DFT results

- wurtzite zinc(II) oxide: r2SCAN+rVV10 static dielectric constant 9 [observed: static permittivity = 8.8 (298 K)]